Calculated properties

[r²SCAN+rVV10] Pnma CuSbS2(001) on P-4m2 Si3Ge(110) [diamond structure (100)]: shortest distance across = 2.08 Å, interface dipole = -0.10 eV
[r²SCAN+rVV10] P4_2/mnm MoO2(101) deposited on R-3m Bi2GeTe4(0001) (remark: this method failed a lab check: work of separation): work of separation = 0.59 J/m²